First-principles data

a-In-Ga-O (cation ratio In:Ga = 1:2), O atom (bonded to 2 In and 1 Ga; 3.77 Å from the defect) at interstitial H (charge -1; as a hydroxyl; nearest metals In at 2.5 Å, In at 2.5 Å, In at 2.5 Å, Ga at 2.9 Å and Ga at 3.1 Å) | r2SCAN (remark: not checked against measurements; a learned potential made the glass; metals trap two of the electrons, and in HSE06 such forms are almost never as stable as charge +1; includes a lasting rearrangement of the glass; without the cell's charged background, about 0.2 eV higher per unit of positive charge; with the core hole its sign may differ) | initial-state chemical shift of the O 1s binding energy from its mean in the defect-free film -0.44 eV | ΔE_B(O 1s, initial state) with respect to the same site in the defect-free cell -0.11 eV
Al-N bond breaking by OH⁻(aq) in AlN modeled as an AlCl2(H2O)-NHAl(OH)2(H2O) cluster, hydrolysis reaction, 3 additional explicit waters, etchant concentration 1 mol/L | r²SCAN-D4/SMD//B3LYP-D4 (remark: this method missed its lab check; includes the metal's uptake of water; the metal may hold too few waters; forms with a further bridge, which can be much lower, were left out) | ΔG of the reactant complex vs. separated reactants (25 °C) -59.1 kJ mol⁻¹ | relative Gibbs free energy of the Al–N cleavage TS at 25 °C (separated reactants = 0) -21.9 kJ mol⁻¹ | free energy of the product complex with respect to the isolated reactants at 25 °C -111.3 kJ mol⁻¹
O diffusion along the coincidence interface of Ru(0001) with two sheets of graphene, commensurate 13:16 surface cells, θ = 13.9°, ε(graphene) = -1%, -1% | r²SCAN+rVV10 (remark: the same calculation in r2SCAN missed its lab check; an idealized interface) | ΔE_seg (reference: most stable solute site in bulk Ru, negative = segregation favored) -2.90 eV
HfSe2(1L)/Ga2Se3(1L) stack (polar Ga2Se3, α-In2Se3 prototype), 1×1 overlayer on a 1×1 polar substrate strained to fit, tetrahedral side up, substrate P↑ (toward HfSe2) | optB86b-vdW (remark: not checked against measurements; rough, as the gap is nearly or fully closed) | out-of-plane electrostatic potential difference Δφ, vacuum above minus below 0.823 V
RhCl(PF3)2* → RhCl(PF3)* + PF3* on Rh(111) precovered with 23.5 B atoms/nm², in-plane cell area 1.57 nm² | rev-vdW-DF2 (remark: the layer has a lower arrangement that the search missed; the barrier may be far too high, as the path may not begin at the reactant's lowest pose; the surface itself rearranges; the search may have missed a lower arrangement of the layer) | d_TS(Rh-P), breaking bond 3.17 Å | transition-state imaginary-mode wavenumber with immobile slab atoms, sign dropped 46 cm-1 | net charge on the adsorbate at the saddle point (Bader partitioning) -0.68 e | ZPE(TS) − ZPE(reactant state) -0.04 eV
reaction of H3PO4 with SiF3–OSiH3 (model compound for SiO2) that cleaves the Si–O linkage in aqueous solution, cluster-continuum, 1 added explicit waters, etchant at 1 M, addition–elimination via an adduct | PBE0-D3(BJ)/SMD//B3LYP-D4 (remark: this method missed its lab check) | ΔG of the reactant complex vs. separated reactants (25 °C) 26.1 kJ mol⁻¹ | relative free energy ΔG of the adduct IM1 at 25 °C (separated reactants taken as zero) 16.5 kJ mol⁻¹ | free energy of the second transition state (formation of the Si–O bond) relative to the isolated reactants at 25 °C 48.3 kJ mol⁻¹ | G(INT2, adduct) − G(separated reactants) at 25 °C 40.5 kJ mol⁻¹ | G_rel of the 3rd intermediate (adduct, T = 25 °C, zero at isolated reactants) 43.1 kJ mol⁻¹ | G(TS4) − G(separated reactants) for H transfer at 25 °C 49.5 kJ mol⁻¹
amorphous multicomponent oxide with In, Ga and Zn cations in a mole ratio of 1:2:1, Ga atom (with a share of the trapped electrons; neighbours O at 1.87, 1.88 and 1.88 Å; nearest metal Ga at 2.40 Å; 2.48 Å from the defect) at an O vacancy holding one H (charge -1; as H on metal; the missing O was bonded to 1 In and 2 Ga; nearest metals Ga at 1.7 Å, Ga at 2.1 Å, Ga at 2.5 Å, In at 3.2 Å and In at 3.4 Å) | r2SCAN (remark: a learned potential made the glass; metals trap two of the electrons, and in HSE06 such forms are almost never as stable as charge +1; includes a lasting rearrangement of the glass) | gain ΔN_s in sphere-integrated s-state occupation, referenced to the same atom in the defect-free system 0.07
a-In-Ga-O (cation ratio In:Ga = 1:5), O atom (neighbours Ga at 1.86 Å (which has 4 O), Ga at 1.87 Å (4 O), In at 2.17 Å (6 O)), quenched sample no. 8, free of defects | r2SCAN (remark: not checked against measurements; a learned potential made the glass) | initial-state chemical shift of the O 1s binding energy from its mean in the defect-free film -0.36 eV
hexagonal AlN (P63mc), S on N's site at the threading screw (c-type) dislocation, [0001] Burgers vector, [0001] line, energetically preferred core among those found, defect–defect distance along the line 10.0 Å | r2SCAN | d_NN(S), bulk, q = +1 2.21 Å | Löwdin charge of S in the bulk, charge state +1 -0.24 e
TiO2(001) (anatase, hydroxylated, terminal OH at 4.7 nm⁻²), N atom (bonded to 3 C; one of 2 alike) of intact adsorbed 1,3-dimethylimidazol-2-ylidene, adsorption density 0.78 nm⁻² | r²SCAN on r²SCAN+rVV10 geometries (remark: the real surface's full reconstruction is left out; at best metastable, as a reacted form is lower) | Bader charge on N in the ground state -1.33 e | N Bader charge (core-hole state, incl. hole charge) -1.22 e | gain in QTAIM electron population of the adsorbate due to the core hole (exaggerates the charge transfer) 0.17
cation-codoped polar orthorhombic HfO2 containing Ca (3.12% of cation sites) and Mo (3.12% of cation sites), fully relaxed (zero stress), one Hf30CaMoO64 SQS realization, single ferroelectric domain, Voigt axes 1 ∥ long lattice vector and 3 ∥ P counted from fluorite | r2SCAN (remark: not checked against measurements) | d33 piezoelectric coefficient -1.6 pm/V | d31 piezoelectric coefficient -6.6 pm/V | d32 piezoelectric coefficient -1.8 pm/V | d15 piezoelectric coefficient -4.5 pm/V | d24 piezoelectric coefficient 7.2 pm/V | d33,f with in-plane substrate clamping, along c -3.72 pm/V
hexagonal ZrB2 (P6/mmm), dissolved Fe, chemical-potential range limited by precipitation of the pure elements or by vacancies forming spontaneously, without other compounds as competing phases | RPBE on r²SCAN geometries (remark: not checked against measurements; may not be converged with the cell's size; this route is in doubt) | equilibrium interstitial diffusion activation energy Q in the Zr-rich limit, measured from its lowest-energy site 5.85 eV | equilibrium interstitial diffusion activation energy Q in the B-rich limit, measured from its lowest-energy site 7.50 eV
SiO2-covered Si(110), Si atom (bonded to 4 Si at 2.37 to 2.54 Å; 1.4 Å from the defect's centre; 0.3 Å into the Si from the interface) at an O vacancy (charge 0; 0.9 Å into the amorphous SiO2 from the interface) in a stack | PBEsol ΔSCF on HSE06 geometries (remark: atoms' shifts narrowly missed their lab check; one small model of the interface; the frozen core made Si's shifts 12% too large in test molecules) | Si 2p core-level shift relative to the mean binding energy inside defect-free Si 0.35 eV | initial-state component of the Si 2p binding-energy shift, referenced to the average peak position inside the pristine silicon 0.29 eV | final-state contribution to the Si 2p core-level shift relative to the mean line inside defect-free Si 0.06 eV
a-Ga-Zn-O (cation ratio Ga:Zn = 2:1), Ga atom (bonded to 4 O; 3.80 Å from the defect) at an O vacancy with one H 3.4 Å away (charge +1; as H on metal; the missing O was bonded to 2 Ga and 1 Zn; the metals nearest to the vacant site are Ga at 1.7 Å, Ga at 2.0 Å, Zn at 2.1 Å, Ga at 3.3 Å and Zn at 3.4 Å) | HSE06 on r²SCAN geometries (remark: such values missed their lab check; a learned potential made the glass) | nuclear quadrupole coupling constant C_Q of ⁷¹Ga 22.3 MHz
HfSiO4 (I41/amd), Si on Hf's site next to a vacancy of Hf, charge 0, spin 1, about C1 symmetry | PBEsol on HSE06 geometries | total spin population on the Hf atoms -0.02 electrons | total spin population on the O atoms 2.04 electrons | total spin population on the Si atoms -0.02 electrons
polar Pca2₁ ZrO2 containing Sc on 12.5% of cation sites together with compensating O-site vacancies on 3.12% of O sites, (111) film, biaxial strain ε = 0%, one quasi-random cation arrangement in a Zr28Sc4O62 cell | r²SCAN+rVV10 (remark: not checked against measurements; the polar phase is strongly distorted) | average low-frequency dielectric constant at constant strain 31.7 | out-of-plane static relative permittivity of the film, strain-clamped 30.9 | mean high-frequency relative permittivity 4.94 | static dielectric constant along the long a axis at fixed strain 21.4 | clamped static relative permittivity along b 27.2 | static relative permittivity ε_r along the polar c-axis at constant strain 46.5